| Compound | Symmetry | Case | Theory | Remark | Result |
|---|---|---|---|---|---|
| ZnNiPd₂Sc₄ | R3̄m, rhombohedral | - | r²SCAN+SOC | - | electronic DOS in a window of about ±0.4 eV centered on the Fermi energy 0.665 states/eV per atom |
| WPd2 | I4/mmm | Mo substituting for W, 11.1% Mo | DFT (r2SCAN) | doubtful | electronic DOS in a window of about ±0.4 eV centered on the Fermi energy 0.656 states/eV per atom |
| NiPd₃ | P4/mmm, tetragonal | neutral interstitial N atom (Nᵢ), simulation box of 32 atoms | DFT (r2SCAN) | - | electronic DOS in a window of about ±0.4 eV centered on the Fermi energy 1.034 states/eV per atom; spin polarization near EF -36.42 %; net magnetic moment of the simulation cell (spin only) 11.66 μ_B; largest atomic spin magnetic moment 1.123 μ_B |
| In₆Ni₃Pd | P3m1, trigonal | neutral interstitial C atom (Cᵢ), simulation box of 30 atoms | DFT (r2SCAN) | - | electronic DOS in a window of about ±0.4 eV centered on the Fermi energy 0.311 states/eV per atom |